Simulation summary

compound; symmetry; system; functional; remark; result
HfZr6CN6; Cm; +1.5% biaxial strain in the (100) plane, other dimensions held; LDA; doubtful; strain energy 10.65 meV/atom
ordered In0.5Ga0.5P0.5Sb0.5; #25; +2.4% biaxial strain in the (100) plane, other dimensions held; r2SCAN; -; "strain energy 13.24 meV/atom; average of the two in-plane principal stresses (tension taken as positive) 3.155 GPa"
ordered In0.5Ga0.25Al0.25O; #162; -1% biaxial strain in the (0001) plane; PBE; -; "strain energy 2.994 meV/atom; average of the two in-plane principal stresses (tension taken as positive) -3.526 GPa"
GeSi2N4; #9; -1% biaxial strain in the (010) plane; GFN1-xTB (tight binding); -; "strain energy 2.465 meV/atom; average of the two in-plane principal stresses (tension taken as positive) -3.616 GPa"
alumotantite (TaAlO4); -; +1% uniaxial strain along [010]; PBEsol; -; "strain energy 0.907 meV/atom; uniaxial normal stress (compression negative) 3.128 GPa"
Cu3Zn2Ca; #65; +3% uniaxial strain along [100]; PW91; doubtful; strain energy 4.092 meV/atom
CoRu5; #164; +3% biaxial strain in the (0001) plane; MACE-MPA-0 (machine-learned potential); -; "strain energy 46.10 meV/atom; average of the two in-plane principal stresses (tension taken as positive) 16.90 GPa"
LuLaO3; #156; +0.8% biaxial strain in the (0001) plane; MACE-MPA-0 (machine-learned potential); -; "strain energy 1.389 meV/atom; average of the two in-plane principal stresses (tension taken as positive) 1.867 GPa"
SrAl2Si2; P-3m1; +1% uniaxial strain along [0001]; CHGNet 0.3.0 (machine-learned potential); -; "strain energy 0.196 meV/atom; uniaxial normal stress (compression negative) 0.118 GPa"
Ni3PdGe2Si2; #6; +1% uniaxial strain along [001]; MACE-MPA-0 (machine-learned potential); -; "strain energy 0.463 meV/atom; uniaxial normal stress (compression negative) 1.117 GPa"
ordered Sc0.5Al0.5N; #156; +1.2% uniaxial strain along [11-20]; PET-OMAD-S+D3(BJ) (machine-learned potential); -; "strain energy 0.715 meV/atom; uniaxial normal stress (compression negative) 1.602 GPa"
tetragonal SrC2; I4/mmm; -1.5% uniaxial strain along [110]; PBEsol; -; "strain energy 1.298 meV/atom; uniaxial normal stress (compression negative) -1.507 GPa"
ordered Hf0.5Ti2.5WC4; #12; +1.12% shear strain between [010] and [001]; PET-OMat-S (machine-learned potential); -; "strain energy 0.780 meV/atom; τ 2.097 GPa"
zincblende InAs; -; -4.5% biaxial strain in the (001) plane; PBEsol; -; "strain energy 28.90 meV/atom; average of the two in-plane principal stresses (tension taken as positive) -3.821 GPa"
ordered In0.4Ga0.6Sb; #160; +2% biaxial strain in the (0001) plane, other dimensions held; SevenNet-l3i5 (machine-learned potential); -; "strain energy 6.118 meV/atom; average of the two in-plane principal stresses (tension taken as positive) 1.481 GPa"
AgNaH2O2; #28; +2.4% biaxial strain in the (010) plane; PBEsol; -; "strain energy 1.835 meV/atom; average of the two in-plane principal stresses (tension taken as positive) 1.417 GPa"
ZnCd2S3; #5; +2% biaxial strain in the (001) plane; PET-OMat-S+D3(BJ) (machine-learned potential); -; "strain energy 4.311 meV/atom; average of the two in-plane principal stresses (tension taken as positive) 1.483 GPa"
Bi2In2Ni3; #12; +3% biaxial strain in the (100) plane; CHGNet 0.3.0 (machine-learned potential); -; "strain energy 6.047 meV/atom; average of the two in-plane principal stresses (tension taken as positive) 1.585 GPa"
ordered InP0.125As0.875; #146; -0.75% uniaxial strain along [1-100]; PBE; -; "strain energy 0.287 meV/atom; uniaxial normal stress (compression negative) -0.475 GPa"
SnSiGe2; P3m1; +2.4% uniaxial strain along [11-20], other dimensions held; PBE; -; "strain energy 4.947 meV/atom; uniaxial normal stress (compression negative) 2.446 GPa"
GaIn2NAs2; #44; +2.4% biaxial strain in the (010) plane, other dimensions held; PET-OMat-S (machine-learned potential); -; "strain energy 11.01 meV/atom; average of the two in-plane principal stresses (tension taken as positive) 3.100 GPa"
Se; #152; +2% biaxial strain in the (0001) plane; r²SCAN+D3(BJ); -; "strain energy 0.671 meV/atom; average of the two in-plane principal stresses (tension taken as positive) 0.371 GPa"
Al2B3N5; Cm; -4.5% biaxial strain in the (001) plane; PBE; -; "strain energy 66.33 meV/atom; average of the two in-plane principal stresses (tension taken as positive) -27.66 GPa"
YSc2Al2N5; R3m; +0.75% biaxial strain in the (10-10) plane; PBE; -; "strain energy 1.501 meV/atom; average of the two in-plane principal stresses (tension taken as positive) 3.034 GPa"